InAl2GaO6 (indium aluminum gallium oxide) (#146) by r²SCAN -> volume 10 Å³/atom